According to CCSD(T)//ωB97X-D3(BJ), the gas-phase dissociative ionization e⁻ + tBuNHNH2 → (CH3)3CNNH2⁺ + H + 2 e⁻ (parent molecule: tert-butylhydrazine) has a thermochemical threshold energy at 0 K of 9.95 eV.

According to optB88-vdW//rev-vdW-DF2, the decomposition of surface-bound CH<sub>2</sub>NH<sub>2</sub> to surface-bound CH<sub>2</sub>NH and hydrogen adatom on W(110) (remark: the same calculation in rev-vdW-DF2 missed its lab check) has an activation barrier from the adsorbed reactant of 1.03 eV.

According to ωB97X-D3(BJ), the transition state of the gas-phase silylation Al(CH3)3 + SiH4 → Al(SiH3)(CH3)2 + CH4 (singlet path) has a Al-C distance (breaking bond) of 2.12 Å, a Al-C Mayer bond order (breaking bond) of 0.65, a H-Si distance (breaking bond) of 1.88 Å, a H-Si Mayer bond order (breaking bond) of 0.39, a Al-Si distance (forming bond) of 2.62 Å and a Al-Si Mayer bond order (forming bond) of 0.43.

According to DD-r2SCAN, a Mn atom occupying a Zr lattice site in baddeleyite (zirconia) (most favourable atomic arrangement for each defect charge) (remark: the supercell may bias an open shell's anisotropy; not checked against measurements) has a slope of the formation energy with tensile biaxial strain in the (001) plane (charge -1, Fermi level at the valence band top) of 27 meV/% and a slope of the formation energy with tensile strain under uniaxial stress along [100] (charge -1, Fermi level at the valence band top) of -39 meV/%.